We ran CAM-B3LYP on AgHg2InSe4 (I-42m) and found that its atomic volume is 29.0 Å^3/atom.